{"formula": "a-InGaZnO4 (low density, 5.53 g/cc)", "case": "Ga atom (bonded to 4 O; to 5 O without the defect; 3.74 Å from the defect) at an O vacancy holding one H (charge -1; as H on metal; the missing O was bonded to 2 In, 1 Ga and 1 Zn; nearest metals Zn at 1.6 Å, In at 2.0 Å, In at 2.7 Å, Ga at 3.3 Å and Zn at 3.4 Å)", "xc": "HSE06 on r²SCAN geometries", "remark": "such values missed their lab check; a learned potential made the glass; metals trap two of the electrons, and in HSE06 such forms are almost never as stable as charge +1; includes a lasting rearrangement of the glass", "gallium-71 quadrupolar coupling C_Q [MHz]": 33.3}